the reaction HCHO* → HCO* + H* on Mo(110) precovered with 2.9 (CH3)3CN per nm², 1.75 nm² cell / harmonic transition-state theory on rev-vdW-DF2 (remark: this method missed its lab check on clean surfaces' barriers) / log10 of the forward rate constant in s⁻¹ (200 °C): 10.5 / log10 of the forward rate constant in s⁻¹ (300 °C): 11.0 / log10 of the forward rate constant in s⁻¹ (400 °C): 11.4 / log10 of the backward rate constant in s⁻¹ (300 °C, per site at unit coverages): 6.4
surface step Ir(acac)3* + H* → Ir(acac)2* + Hacac* on the iridium (100) surface, Hacac: acetylacetone (enol), acac: acetylacetonate / harmonic transition-state theory on rev-vdW-DF2 (remark: this method missed its lab check on barriers; only an estimate, as no saddle converged) / log10 of the forward rate constant in s⁻¹ (200 °C, per site at unit coverages): -11.2 / log10 of the forward rate constant in s⁻¹ (300 °C, per site at unit coverages): -6.8 / log10 of the forward rate constant in s⁻¹ (400 °C, per site at unit coverages): -3.7 / log10 of the backward rate constant in s⁻¹ (300 °C, per site at unit coverages): -25.3
CH3CH2OH* dissociation to CH2CH2OH* + H* on CH2CHCH2/Ru(0001) with 2.9 CH2CHCH2 species/nm², 1.02 nm² of surface per periodic cell / harmonic transition-state theory on RPBE//rev-vdW-DF2 (remark: the reactant is unbound in this method, so this means little) / log10 of the forward rate constant in s⁻¹ (200 °C): -1.4 / log10 of the forward rate constant in s⁻¹ (300 °C): 0.9 / log10 of the forward rate constant in s⁻¹ (400 °C): 2.5
reaction Ni(iPr-dad)2* → Ni(iPr-dad)* + iPr-dad* on Al/Ni-terminated NiAl(110) precovered with 0.6 iPr-dad per nm², 1.64 nm² cell, iPr-dad: 1,4-diisopropyl-1,4-diazabutadiene / harmonic transition-state theory on rev-vdW-DF2 (remark: this method missed its lab check on clean surfaces' barriers; the path may rise further; only an estimate, as no saddle converged; may be too fast, as any rise to the separated fragments isn't counted) / log10 of the forward rate constant in s⁻¹ (200 °C): -1.6 / log10 of the forward rate constant in s⁻¹ (300 °C): 0.5 / log10 of the forward rate constant in s⁻¹ (400 °C): 2.0
reaction Rh(Me-amd)(CO)2* → Rh(CO)2* + Me-amd* on Rh(111) precovered with 10.2 H per nm², 1.57 nm² cell, Me-amd: N,N'-dimethylacetamidinate / harmonic transition-state theory on rev-vdW-DF2 (remark: this method missed its lab check on clean surfaces' barriers; a ligand is bound by another atom than usual; the barrier may be far too high, as the path may not begin at the reactant's lowest pose; DFT didn't follow the whole path; may be too fast, as any rise to the separated fragments isn't counted) / log10 of the forward rate constant in s⁻¹ (200 °C): 8.9 / log10 of the forward rate constant in s⁻¹ (300 °C): 9.5 / log10 of the forward rate constant in s⁻¹ (400 °C): 10.0